| Crystal | Symmetry | Functional | Lowest zone-centre optic mode frequency (negative when imaginary) [1/cm] |
|---|---|---|---|
| ordered GaP0.25As0.5Sb0.25 | Pm | DFT (PBE) | 55.01 |
| Li4AgF5 | I4/mmm | DFT (PBEsol) | -173.0 |